First-principles data

Within HSE06, a complex of a lutetium-for-hafnium substitution and an yttrium-for-hafnium substitution in monoclinic HfO2 (space group No. 14) (lowest-energy configuration for each charge state) (remark: the pair may not be bound; its two charges lie on unlike sites or axes; not checked against measurements) is found to have a (0/2-) charge transition level above the VBM of 1.13 eV, a pressure coefficient of ε(0/-2) − E_V of 5 meV/GPa and a pressure coefficient of E_C − ε(0/-2) of -5 meV/GPa.